{"formula": "the reaction SiHSiH* → 2 SiH* on Mo(321)", "xc": "harmonic transition-state theory on RPBE//rev-vdW-DF2", "log10 of the forward rate constant in s⁻¹ (200 °C)": 7.8, "log10 of the forward rate constant in s⁻¹ (300 °C)": 8.7, "log10 of the forward rate constant in s⁻¹ (400 °C)": 9.4, "log10 of the backward rate constant in s⁻¹ (300 °C, per site at unit coverages)": 7.4}
{"formula": "surface reaction cyclo[C(C(C)(CH₃))CCC(CH₂)CHCH](a) → cyclo[C(C(C)(CH₃))CCC(CH)CHCH](a) + H(a) on the Ru(0001) facet", "xc": "harmonic transition-state theory on rev-vdW-DF2", "remark": "this method missed its lab check on barriers", "log10 of the forward rate constant in s⁻¹ (200 °C)": 5.6, "log10 of the forward rate constant in s⁻¹ (300 °C)": 6.9, "log10 of the forward rate constant in s⁻¹ (400 °C)": 7.9, "log10 of the backward rate constant in s⁻¹ (300 °C, per site at unit coverages)": 9.0}
{"formula": "surface reaction BO(ads) → B(ads) + O(ads) on W(110)", "xc": "harmonic transition-state theory on RPBE//rev-vdW-DF2", "log10 of the forward rate constant in s⁻¹ (200 °C)": 1.6, "log10 of the forward rate constant in s⁻¹ (300 °C)": 3.5, "log10 of the forward rate constant in s⁻¹ (400 °C)": 4.9, "log10 of the backward rate constant in s⁻¹ (300 °C, per site at unit coverages)": 0.4}
{"formula": "loss of one H atom from adsorbed CH₂NH₂ to the surface, forming CHNH₂* and H*, on Si-terminated MoSi₂(112) in the tetragonal phase", "xc": "harmonic transition-state theory on optB88-vdW//rev-vdW-DF2", "remark": "the same calculation in rev-vdW-DF2 missed its lab check on barriers", "log10 of the forward rate constant in s⁻¹ (200 °C)": -1.9, "log10 of the forward rate constant in s⁻¹ (300 °C)": 0.6, "log10 of the forward rate constant in s⁻¹ (400 °C)": 2.4}